Within r²SCAN, the (11-20) BaFeTeO6 surface in P312, #149 (7.6 Å film) is found to have an E_surf of 0.80 J m⁻².
A substitutional Cd impurity at the Al site (site 1 of 4) in InAl4P2As3 in Imm2, #44 (1 in 12) was studied in HSE06 (remark: doubtful: it includes the strain energy of another functional's geometry), where its substitutional energy equals 2.04 eV.
Within PBEsol, the neutral Cs vacancy in cubic CsMnCl3 (40-atom cell) is found to have an average outward displacement of the defect's nearest neighbors of 0.036 Å and a maximum host-atom displacement Δr_max of 0.052 Å.
Cd2Zn8Se7STe2 in C2, #5 was studied in r²SCAN, where its formation energy from the elements equals -0.76 eV/atom.
Within r2SCAN+rVV10, the neutral Se vacancy (site 3 of 3) in WMo3Se3Te5 in P1, #1 (24-atom cell) is found to have an average outward displacement of the defect's nearest neighbors of -0.096 Å and a maximum host-atom displacement Δr_max of 0.148 Å.
Within PBEsol, K4Li2AlGaP4 in I222, #23 is found to have a formation energy from the elements of -0.61 eV/atom.
Within HSE06, the neutral Ga vacancy (site 1 of 6) in InGa6Sb7 in P1, #1 (28-atom cell) is found to have a computed maximum bandgap in the neighbourhood of the Fermi energy of 0.428 eV and a computed gap between the highest occupied and lowest unoccupied levels of 0.000 eV.
Within MACE-MPA-0 (machine-learned potential), Mg2Cd2TeSe3 in C2, #5 is found to have a volume of 30.2 Å³ per atom.
The (110) surface of Mo2RuCu in P4mm (9.0 Å film) was studied in optB88-vdW, where its computed band gap Eg equals 0.00 eV.
The neutral Na vacancy (site 3 of 3) in Na3LuCl6 in R3, #146 (30-atom cell, from the pure elements) was studied in SevenNet-0 (machine-learned potential), where its formation enthalpy equals 2.95 eV.
The (010) surface of MnIr5 in Cmmm (11.4 Å film) was studied in PBEsol, where its net magnetic moment μ equals 0.30 μB/atom.
A film with its surfaces parallel to the (100) planes of Fe5Pt5Pd2 (about 12 Å thick (on the ordered crystal's own axes)) was studied in PBEsol, where its unit-cell parameter a equals 2.707 Å, its unit cell dimension b equals 10.07 Å, its mean nearest-neighbor separation equals 2.559 Å and its distance between the outermost atomic planes equals 10.65 Å.
Within HSE06+D3(BJ), a 2D form of Mo2ReSe6 in Cm, #8 (1 layer) is found to have an electron work function of 4.18 eV.
Mg3Cd2Zn3Se8 in Pm, #6 was studied in DD-PBE0, where its computed maximum bandgap in the neighbourhood of the Fermi energy equals 2.488 eV and its computed gap between the highest occupied and lowest unoccupied levels equals 2.488 eV.
Within r2SCAN+SOC, the (11-20) HfPo surface in P63/mmc, #194 (9.3 Å film) is found to have a near-Fermi-level density of states (DOS, window half-width ≈ 0.4 eV) of 0.566 states/eV per atom.
Within r²SCAN, the (10-11) Fe3Ge2 surface in R-3m, #166 (16.7 Å film) is found to have a computed band gap Eg of 0.00 eV.
Within r2SCAN+rVV10, the (001) RuRhTe4 surface in P21/c, #14 (12.8 Å film) is found to have a near-Fermi-level density of states (DOS, window half-width ≈ 0.2 eV) of 0.443 states/eV per atom.
Ba2Ag2Al2GaSn3 in C2 was studied in PBEsol, where its near-Fermi-level density of states (DOS, window half-width ≈ 0.4 eV) equals 0.366 states/eV per atom and its ΔH_mix relative to BaAgAlGa2 (Imm2) and BaAgAlSn2 (Imm2) equals -8.053 meV/atom.
KSr2InBr6 in R3 was studied in HISS, where its computed maximum bandgap in the neighbourhood of the Fermi energy equals 4.531 eV and its computed gap between the highest occupied and lowest unoccupied levels equals 4.531 eV.
Within PBEsol, the (010) Rb2Cd2OSe2 surface in C2/m, #12 (4.3 Å film) is found to have an E_surf of 0.36 J m⁻².
Zr6CuGaGe in P-6 was studied in r²SCAN, where its ρ equals 6.913 g/cm3, its mean nearest-neighbor separation equals 2.785 Å, its unit-cell parameter a equals 7.627 Å, its c-axis length equals 3.591 Å, its average distance between Ga and its 9 nearest neighbours equals 2.935 Å and its average distance between Ge and its 9 nearest neighbours equals 2.886 Å.
Within HISS, GaAl4P2As3 in I-4m2 is found to have a computed band gap Eg of 2.45 eV.
The (11-20) surface of MgZn3Se3Te in R3m (4.1 Å film) was studied in PBEsol, where its E_surf equals 0.31 J m⁻².
the (100) beta-PtO2 surface in Pnnm, #58 (8.9 Å film) was studied in r2SCAN+D3(BJ), where its E_surf equals 2.22 J m⁻².